DFT results

[transition-state theory on r2SCAN+rVV10] amorphous Hf2Si2O5N2, reaction Si-N + HCl → Si-Cl + H-N of one molecule with one Si-N bond, at one 1.75 Å bond picked for a low transition state, with the attacked Si bonded to 2 O and 2 N, and the leaving N to 3 Si at angles of 110° and 120° to the bond (remark: not checked against measurements; a learned potential made the glass; other bonds change too; includes the molecule's move from another atom, where it may react more easily; the attacked bond doesn't fully break; a higher saddle may lie on the way; no tunnelling or back reaction): log10 of the pre-exponential factor in s⁻¹ at 25 °C, including the zero-point contribution = 13.8, log10 of the pre-exponential factor in s⁻¹ at 400 °C, including the zero-point contribution = 13.5, log10 of the pre-exponential factor in s⁻¹ at 900 °C, including the zero-point contribution = 13.4
[transition-state theory on r2SCAN+rVV10] amorphous SiOCN with 11% H (modelled as Si40O40N18C10H14), reaction Si-N + CH3OH → Si-OCH3 + H-N of one molecule with one Si-N bond, at one 1.78 Å bond picked as typical, with the attacked Si bonded to 1 O, 2 N and 1 C, and the leaving N to 3 Si at angles of 109° and 126° to the bond (remark: not checked against measurements; the glass is a bond-switching model; the attacked bond doesn't fully break; a higher saddle may lie on the way; no tunnelling or back reaction): log10 of the pre-exponential factor in s⁻¹ at 25 °C, including the zero-point contribution = 14.0, log10 of the rate constant in s⁻¹ from the pre-reaction complex at 400 °C = -4.5, base-10 logarithm of the per-bond reaction rate in s⁻¹ under equilibrium with the gas phase (p = 1 bar, T = 400 °C) = -12.6, log10 of the pre-exponential factor in s⁻¹ at 400 °C, including the zero-point contribution = 12.9, log10 of the rate constant in s⁻¹ from the pre-reaction complex at 900 °C = 2.6, base-10 logarithm of the per-bond reaction rate in s⁻¹ under equilibrium with the gas phase (p = 1 bar, T = 900 °C) = -5.7
[transition-state theory on r2SCAN+rVV10] GeSe glass, reaction Ge-Se + HCl → Ge-Cl + H-Se of one molecule with one Ge-Se bond, one bond selected for low E_TS, r = 2.55 Å, CN(attacked Ge) = 2 Se, CN(leaving Se) = 2 Ge, θ(Ge–Se–Ge) = 107° (remark: not checked against measurements; a learned potential made the glass; the attacked bond doesn't fully break; no tunnelling or back reaction): log10 of the pre-exponential factor in s⁻¹ at 900 °C, including the zero-point contribution = 12.9
[transition-state theory on r2SCAN+rVV10] HfSiO4 glass, reaction Hf-O + H2S → Hf-SH + H-O of one molecule with one Hf-O bond, single typical site: bond length 2.02 Å, Hf under attack with 6 O neighbors, departing O with 3 Hf neighbors and angles to the bond of 113° and 147° (remark: not checked against measurements; a learned potential made the glass; other bonds change too; includes the molecule's move from another atom, where it may react more easily; the attacked bond doesn't fully break; no tunnelling or back reaction): log10 of the pre-exponential factor in s⁻¹ at 25 °C, including the zero-point contribution = 13.9, log10 of the pre-exponential factor in s⁻¹ at 400 °C, including the zero-point contribution = 13.4, log10 of the pre-exponential factor in s⁻¹ at 900 °C, including the zero-point contribution = 13.2
[transition-state theory on r2SCAN+rVV10] Si52N56H16 supercell representing Si-rich amorphous SiN:H with 13 at% H, reaction Si-H + H2 → Si-H + H2 of one molecule with one Si-H bond, at one 1.49 Å bond picked for a low transition state, with the attacked Si bonded to 1 H, 2 N and 1 Si, and the leaving H to 1 Si (remark: not checked against measurements; the glass is a bond-switching model; other bonds change too; no tunnelling or back reaction): log10 of the pre-exponential factor in s⁻¹ at 25 °C, including the zero-point contribution = 10.2, log10 of the rate constant in s⁻¹ from the pre-reaction complex at 400 °C = -4.2, base-10 logarithm of the per-bond reaction rate in s⁻¹ under equilibrium with the gas phase (p = 1 bar, T = 400 °C) = -7.3, log10 of the pre-exponential factor in s⁻¹ at 400 °C, including the zero-point contribution = 10.1, log10 of the rate constant in s⁻¹ from the pre-reaction complex at 900 °C = 1.7, base-10 logarithm of the per-bond reaction rate in s⁻¹ under equilibrium with the gas phase (p = 1 bar, T = 900 °C) = -1.4
[transition-state theory on r2SCAN+rVV10] Si40C44H60 model of a-SiC:H at 42 at% H, reaction Si-C + CH3OH → Si-OCH3 + H-C of one molecule with one Si-C bond, single Si–C bond (1.91 Å) selected for a low-lying transition state, with the Si under attack coordinated by 1 H + 3 C and the leaving C coordinated by 1 H + 3 Si, angles to the bond 101°, 103° and 131° (remark: not checked against measurements; the glass is a bond-switching model; no tunnelling or back reaction): log10 of the pre-exponential factor in s⁻¹ at 900 °C, including the zero-point contribution = 12.4
[transition-state theory on r2SCAN+rVV10] GeS2 glass, reaction Ge-S + H2 → Ge-H + H-S of one molecule with one Ge-S bond, scission of one 2.14 Å bond chosen for its low-energy product, with 3 S around the attacked germanium and 2 Ge subtending 104° at the leaving sulfur (remark: not checked against measurements; a learned potential made the glass; the attacked bond doesn't fully break; no tunnelling or back reaction): log10 of the pre-exponential factor in s⁻¹ at 25 °C, including the zero-point contribution = 9.7, log10 of the rate constant in s⁻¹ from the pre-reaction complex at 400 °C = -0.1, base-10 logarithm of the per-bond reaction rate in s⁻¹ under equilibrium with the gas phase (p = 1 bar, T = 400 °C) = -1.9, log10 of the pre-exponential factor in s⁻¹ at 400 °C, including the zero-point contribution = 9.2, log10 of the rate constant in s⁻¹ from the pre-reaction complex at 900 °C = 3.6, base-10 logarithm of the per-bond reaction rate in s⁻¹ under equilibrium with the gas phase (p = 1 bar, T = 900 °C) = 1.8
[transition-state theory on r2SCAN+rVV10] CH2-bridged OSG (SiCOH) with CH2 at 25% of the bridging sites (modeled as Si32C16O48H32), reaction Si-C + H2S → Si-SH + H-C of one molecule with one Si-C bond, at a typical Si–C linkage of 1.86 Å, target Si bonded to 2 O and 2 C, leaving C to 2 H and 2 Si, with Si–C–X angles of 107°, 110° and 115° (remark: not checked against measurements; the glass is a bond-switching model; no tunnelling or back reaction): log10 of the pre-exponential factor in s⁻¹ at 900 °C, including the zero-point contribution = 11.7
[transition-state theory on r2SCAN+rVV10] phosphosilicate glass (PSG) with P:Si = 1:8 (Si32P4O74 model), reaction P-O + HBr → P-Br + H-O of one molecule with one P-O bond, one typical site, d(P–O) = 1.56 Å, ∠P–O–Si = 127°, attacked P coordination 4 O, leaving O coordination 1 P + 1 Si (remark: not checked against measurements; the glass is a bond-switching model; other bonds change too; the highest of 2 saddles; a higher saddle may lie on the way; no tunnelling or back reaction): log10 of the pre-exponential factor in s⁻¹ at 900 °C, including the zero-point contribution = 11.4
[transition-state theory on r2SCAN+rVV10] Zn2SiO4 glass, reaction Zn-O + H2 → Zn-H + H-O of one molecule with one Zn-O bond, at one 2.01 Å Zn–O bond chosen for a low-energy product, with the attacked Zn bonded to 5 O and the leaving O bonded to 1 Si and 2 Zn at 95° and 140° to the bond (remark: not checked against measurements; a learned potential made the glass; other bonds change too; reducing the cations instead may be far more favourable; no tunnelling or back reaction): log10 of the pre-exponential factor in s⁻¹ at 25 °C, including the zero-point contribution = 12.2, log10 of the pre-exponential factor in s⁻¹ at 400 °C, including the zero-point contribution = 11.9, log10 of the pre-exponential factor in s⁻¹ at 900 °C, including the zero-point contribution = 11.7
[transition-state theory on r2SCAN+rVV10] amorphous Nb2O5, reaction Nb-O + NH3 → Nb-NH2 + H-O of one molecule with one Nb-O bond, at one 2.01 Å bond picked as typical, with the attacked Nb bonded to 5 O, and the leaving O to 3 Nb at angles of 105° and 124° to the bond (remark: not checked against measurements; a learned potential made the glass; other bonds change too; includes the molecule's move from another atom, where it may react more easily; rough, as the saddle's unstable mode wasn't resolved; no tunnelling or back reaction): log10 of the pre-exponential factor in s⁻¹ at 25 °C, including the zero-point contribution = 13.2, log10 of the pre-exponential factor in s⁻¹ at 400 °C, including the zero-point contribution = 12.9, log10 of the pre-exponential factor in s⁻¹ at 900 °C, including the zero-point contribution = 12.8
[transition-state theory on r2SCAN+rVV10] Si4O5N2 glass, reaction Si-O + H2 → Si-H + H-O of one molecule with one Si-O bond, site selected as typical, Si–O distance 1.63 Å, first shell of 2 O and 2 N for the attacked Si and 2 Si for the leaving O, Si–O–Si = 152° (remark: not checked against measurements; a learned potential made the glass; the highest of 2 saddles; no tunnelling or back reaction): log10 of the pre-exponential factor in s⁻¹ at 900 °C, including the zero-point contribution = 8.5